Hg3ZnSe4 (R3m) (+2% biaxial strain in the (11-20) plane) was studied in HSE06, where its E_strained − E_unstrained equals 6.117 meV atom⁻¹ and its mean in-plane stress (negative in compression) equals 1.718 GPa.

Ga₂InN₃Zr₆ (C2/m) was studied in HSEsol, where its volume equals 16.1 Å3/atom.

Within HSE06, CrRh2Sn (I4/mmm) is found to have a theoretical band-gap energy of 0.00 eV.

Within HISS, BrCl₅Cs₃Lu (P1) is found to have a me* of 0.44 m₀.

Within PBEsol, CoCuNiSn₂ (P3m1) (+2% equibiaxial strain in (112̄0)) is found to have a theoretical band-gap energy of 0.00 eV.

Au₄BiIn₂Sb₂Sn₃ (I4̄2m) was studied in PBEsol, where its volume equals 25.2 Å3/atom.

Within MACE-MPA-0+D3(BJ) (machine-learned potential), AgBa₂O₄Sc (P4/mmm) (remark: without LO-TO splitting) is found to have a highest Γ-point phonon frequency of 561 cm-1.

B₂NP (Pmn2₁) was studied in PBE0, where its theoretical Eg (direct) equals 2.402 eV.